Computed values

PBEsol gives Ru2BaSrO6 (Fm-3m, #225) (at 8 GPa) a spin polarisation near the Fermi level of 7.96 % and a largest spin moment on one atom of 0.798 μB.

PBE gives Al2PAs (P-4m2, #115) (-2.4% biaxial strain in the (001) plane) a volume of 22 Å³ per atom.